Calculated properties

crystal, symmetry, system, functional, result
trigonal InY3Mg2, "P-3m1, no. 164", -, WC, computed band gap 0.0 eV
monoclinic CuAsS4, "C2/m, no. 12", -, PBEsol+DMFT, largest lasting moment of a d shell in the paramagnet 0.000 μB; largest instantaneous moment of a d shell 0.420 μB; mass enhancement of the quasiparticles 1.001
trigonal CrW2Se4Te2, "P3m1, no. 156", "biaxial ε∥ = -0.75%, (0001) plane", GW (G0W0@PBE), computed smallest direct gap 0.941 eV
Sn3S5Te, P3m1, -, rev-vdW-DF2, volume 24 Å³/atom
cubic RhFeMnGe, "F-43m, no. 216", -, WC, volume 12 Å³/atom
cubic CrV4Ti, "F-43m, no. 216", same cell size and shape as TiV4W, DFT-PBEsol, mean distance to the nearest neighbour 2.595 Å; mean distance from the Cr site to its 16 nearest neighbours 2.914 Å
monoclinic ordered CuIn0.5Al0.5Se2, "C2, no. 5", -, DFT-PBEsol, onset of strong absorption (10 per μm) 1.597 eV; reflectance at 589 nm 30.34 %; refractive index at 589 nm 2.949; extinction coefficient at 589 nm 1.157; refractive index at 193 nm 2.046; extinction coefficient at 193 nm 2.343
tetragonal Ni3CoGe2, "P4mm, no. 99", "+2.4% biaxial strain parallel to (001), zero out-of-plane strain", DFT-r2SCAN, "density of states within about 0.2 eV of the Fermi level 0.704 states/eV per atom; energy relative to the unstrained cell 15.36 meV/atom; mean in-plane stress, positive in tension 8.247 GPa"
triclinic InSbSe4, "P-1, no. 2", -, DFT-PBEsol, formation energy -0.2 eV/atom
tetragonal Ca4SbAsBr2, "I-4m2, no. 119", -, DFT-r2SCAN, elastic constant C13 16.49 GPa; elastic constant C33 30.37 GPa; elastic constant C44 17.81 GPa; Poisson's ratio (Hill average) 0.234; longitudinal speed of sound in a polycrystal 4.002 km/s; transverse speed of sound in a polycrystal 2.357 km/s
Be3ZnTe3S, Imm2, Cm order with 42% unlike pairs, DFT-HSE06, formation energy -0.6 eV/atom
orthorhombic Ge2Si11C, "Imm2, no. 44", -, DFT-PBEsol, density of states within about 0.4 eV of the Fermi level 0.077 states/eV per atom